Computed values

| Crystal | Symmetry | Method | D$_{calc}$ [g/cc] | Cohesive energy E$_c$ [eV atom⁻¹] | DOS at the Fermi level [per eV per atom] |
|---|---|---|---|---|---|
| Al$_4$Mn$_3$Sc$_2$ | I4/mmm | DFT-r2SCAN | 4.09 | 3.90 | 0.38 |